DFT results

According to evGW0@r²SCAN, RbKTe [P4/nmm] has a calculated direct band gap of 3.670 eV. According to DFT-HSE06, CdHgZn2Se4 [Cm] (-1% [100] uniaxial strain) has a calculated direct band gap of 1.309 eV, a total energy per atom referenced to zero strain of 0.478 meV/atom and a uniaxial stress (tension positive) of -0.584 GPa.